Calculations on substitutional As on the Ag site in α′-Ag$_3$In (Pm$\bar{3}$m, cubic) (1 in 24) with hybrid DFT (HSE06) yield a density of electronic states g(E) within roughly 0.4 eV on either side of the Fermi level of 0.272 states/eV per atom.
Calculations on neutral antisite Sr on the Mg sublattice in SrMg$_2$In$_9$ (P4/mmm, tetragonal) (24-atom cell) with DFT (LDA) yield a density of electronic states g(E) within roughly 0.4 eV on either side of the Fermi level of 0.457 states/eV per atom.